When the reaction CH2OH* → CH2* + OH* on Al-terminated D023-ZrAl3(110) is calculated with rev-vdW-DF2, the r(C···O) of the scissile bond in the transition structure is 2.25 Å, the absolute value of the transition-state imaginary frequency, frozen slab is 238 1/cm, the total net Bader charge of the adsorbed species in the TS geometry is -1.35 e and the zero-point energy correction to the forward activation energy is -0.12 eV.

When HCHO(ads) → CH2(ads) + O(ads) on ε-TaN(10-11) (N termination) is calculated with rev-vdW-DF2, the r(C···O) of the scissile bond in the transition structure is 1.99 Å, the absolute value of the transition-state imaginary frequency, frozen slab is 523 1/cm, the total net Bader charge of the adsorbed species in the TS geometry is -1.35 e and the zero-point energy correction to the forward activation energy is -0.09 eV.

We ran rev-vdW-DF2 on the reaction COOH* → CO* + OH* on Al/Ru-terminated RuAl(110) (remark: the saddle is mainly another motion than the bond's breaking) and found that its r(C···O) of the scissile bond in the transition structure is 1.43 Å, its absolute value of the transition-state imaginary frequency, frozen slab is 83 1/cm, its total net Bader charge of the adsorbed species in the TS geometry is -0.78 e and its zero-point energy correction to the forward activation energy is -0.05 eV.

When the reaction HCOOH* → HCO* + OH* on Ir(211) precovered with 1.6 (EtCp) per nm² (1.82 nm² cell) is calculated with rev-vdW-DF2, the r(C···O) of the scissile bond in the transition structure is 2.31 Å, the absolute value of the transition-state imaginary frequency, frozen slab is 39 1/cm, the total net Bader charge of the adsorbed species in the TS geometry is -0.69 e and the zero-point energy correction to the forward activation energy is -0.07 eV.

When the dissociation of adsorbed CH3OH into adsorbed CH3 and adsorbed OH on Ru(10-15) bearing 1.2 1,3-cyclohexadiene molecules per nm² (1.69 nm² cell, chd: 1,3-cyclohexadiene) is calculated with rev-vdW-DF2, the r(C···O) of the scissile bond in the transition structure is 1.89 Å, the absolute value of the transition-state imaginary frequency, frozen slab is 600 1/cm, the total net Bader charge of the adsorbed species in the TS geometry is -0.20 e and the zero-point energy correction to the forward activation energy is -0.14 eV.

When the elementary step HCOOH* → HCO* + OH* over Rh(211) at an (EtCp) precoverage of 1.7 per nm² (supercell area of 1.78 nm²) is calculated with rev-vdW-DF2, the r(C···O) of the scissile bond in the transition structure is 1.97 Å, the absolute value of the transition-state imaginary frequency, frozen slab is 265 1/cm, the total net Bader charge of the adsorbed species in the TS geometry is -0.65 e and the zero-point energy correction to the forward activation energy is -0.06 eV.